Simulation summary

Hf-doped SrTiO3 perovskite (1 Hf replacing Ti per 4 f.u.), epitaxial (110) film, 0% in-plane biaxial strain, P1 symmetry
functional: r2SCAN+rVV10
remark: not checked against measurements; for one orientation of the dopants
average Sr–ligand bond length: 2.733 Å
minimum Sr bond distance d_min: 2.538 Å
Sr-site ECoN: 10.7
maximum displacement d_max of Sr from its ideal site: 0.10 Å
average Hf–ligand bond length: 2.052 Å
minimum Hf bond distance d_min: 2.037 Å

perovskite (SrHfO3)_8 cell with Ga occupying 1 and Ta occupying 1 of the Hf positions, lowest-energy configuration found, relaxed to zero stress, space group P-1
functional: r2SCAN+rVV10
remark: not checked against measurements
average Sr–ligand bond length: 2.710 Å
minimum Sr bond distance d_min: 2.492 Å
Sr-site ECoN: 8.9
maximum displacement d_max of Sr from its ideal site: 0.17 Å
average Hf–ligand bond length: 2.070 Å
minimum Hf bond distance d_min: 2.053 Å

(110)-oriented SrTiO3/BaTiO3 perovskite superlattice, alternating 1 and 1 cation layers, zero stress, space group Pm
functional: r2SCAN+rVV10
remark: not checked against measurements
average Sr–ligand bond length: 2.771 Å
minimum Sr bond distance d_min: 2.692 Å
Sr-site ECoN: 11.8
maximum displacement d_max of Sr from its ideal site: 0.11 Å
average Ba–ligand bond length: 2.806 Å
minimum Ba bond distance d_min: 2.750 Å

SrHfO3 perovskite, epitaxial (001) film, -3% in-plane biaxial strain, I4/mcm symmetry
functional: r2SCAN+rVV10
remark: not checked against measurements
average Sr–ligand bond length: 2.681 Å
minimum Sr bond distance d_min: 2.562 Å
Sr-site ECoN: 8.6
maximum displacement d_max of Sr from its ideal site: 0.00 Å
average Hf–ligand bond length: 2.056 Å
minimum Hf bond distance d_min: 2.040 Å

Zr-doped SrTiO3 perovskite (1 Zr replacing Ti per 4 f.u.), (001) film coherently strained to LaNiO3, space group P4
functional: r2SCAN+rVV10
remark: not checked against measurements; for one orientation of the dopants
average Sr–ligand bond length: 2.674 Å
minimum Sr bond distance d_min: 2.515 Å
Sr-site ECoN: 10.0
maximum displacement d_max of Sr from its ideal site: 0.14 Å
average Zr–ligand bond length: 2.054 Å
minimum Zr bond distance d_min: 2.030 Å

SrZrO3 perovskite, (110) thin film at a biaxial misfit strain of +2%, Pnma symmetry
functional: r2SCAN+rVV10
remark: not checked against measurements
average Sr–ligand bond length: 2.697 Å
minimum Sr bond distance d_min: 2.533 Å
Sr-site ECoN: 7.9
maximum displacement d_max of Sr from its ideal site: 0.22 Å
average Zr–ligand bond length: 2.111 Å
minimum Zr bond distance d_min: 2.098 Å

perovskite-type SrTiO3 with 2 Sc on the Ti sublattice and 1 vacancy on the O sublattice per 8 formula units, lowest-energy configuration found, zero stress, space group P1
functional: r2SCAN+rVV10
remark: not checked against measurements
average Sr–ligand bond length: 2.731 Å
minimum Sr bond distance d_min: 2.531 Å
Sr-site ECoN: 10.3
maximum displacement d_max of Sr from its ideal site: 0.17 Å
average Sc–ligand bond length: 2.076 Å
minimum Sc bond distance d_min: 2.027 Å

perovskite SrTiO3 with 2 substitutional Y_Sr and 1 V_Sr in 8 formula units, energetically preferred among the configurations studied, mechanically free, space group No. 25 (Pmm2)
functional: r2SCAN+rVV10
remark: not checked against measurements
average Sr–ligand bond length: 2.684 Å
minimum Sr bond distance d_min: 2.461 Å
Sr-site ECoN: 10.5
maximum displacement d_max of Sr from its ideal site: 0.14 Å
average Y–ligand bond length: 2.384 Å
minimum Y bond distance d_min: 2.358 Å

perovskite SrHfO3 with 1 Ga for Hf and 1 interstitial H in 8 formula units, lowest arrangement found, stress-free, space group P1
functional: r2SCAN+rVV10
remark: not checked against measurements
average Sr–ligand bond length: 2.688 Å
minimum Sr bond distance d_min: 2.482 Å
Sr-site ECoN: 8.4
maximum displacement d_max of Sr from its ideal site: 0.26 Å
average Hf–ligand bond length: 2.074 Å
minimum Hf bond distance d_min: 1.987 Å

SrTiO3 perovskite, epitaxial (111) film, -1% in-plane biaxial strain, C2/c symmetry
functional: r2SCAN+rVV10
remark: not checked against measurements; its symmetry isn't settled
average Sr–ligand bond length: 2.726 Å
minimum Sr bond distance d_min: 2.623 Å
Sr-site ECoN: 11.6
maximum displacement d_max of Sr from its ideal site: 0.00 Å
average Ti–ligand bond length: 1.944 Å
minimum Ti bond distance d_min: 1.942 Å

SrTiO3 perovskite, (110) film coherently strained to SrMoO3, space group P1
functional: r2SCAN+rVV10
remark: not checked against measurements; its symmetry isn't settled
average Sr–ligand bond length: 2.758 Å
minimum Sr bond distance d_min: 2.619 Å
Sr-site ECoN: 11.5
maximum displacement d_max of Sr from its ideal site: 0.10 Å
average Ti–ligand bond length: 1.951 Å
minimum Ti bond distance d_min: 1.881 Å

perovskite SrHfO3 with 1 substitutional Hf_Sr and 1 V_Sr in 8 formula units, energetically preferred among the configurations studied, mechanically free, space group No. 25 (Pmm2)
functional: r2SCAN+rVV10
remark: not checked against measurements
average Sr–ligand bond length: 2.643 Å
minimum Sr bond distance d_min: 2.391 Å
Sr-site ECoN: 8.1
maximum displacement d_max of Sr from its ideal site: 0.18 Å
average Hf–ligand bond length: 2.084 Å
minimum Hf bond distance d_min: 1.997 Å

perovskite SrTiO3 with 1 Nb for Ti and 1 N for O in 4 formula units, lowest arrangement found, stress-free, space group P4
functional: r2SCAN+rVV10
remark: not checked against measurements
average Sr–ligand bond length: 2.739 Å
minimum Sr bond distance d_min: 2.557 Å
Sr-site ECoN: 10.9
maximum displacement d_max of Sr from its ideal site: 0.17 Å
average Ti–ligand bond length: 1.949 Å
minimum Ti bond distance d_min: 1.850 Å

a (001) superlattice of perovskite SrTiO3 and BaZrO3, 2 and 2 cation planes in turn, stress-free, space group Pc
functional: r2SCAN+rVV10
remark: not checked against measurements
average Sr–ligand bond length: 2.760 Å
minimum Sr bond distance d_min: 2.607 Å
Sr-site ECoN: 10.3
maximum displacement d_max of Sr from its ideal site: 0.28 Å
average Ba–ligand bond length: 2.874 Å
minimum Ba bond distance d_min: 2.678 Å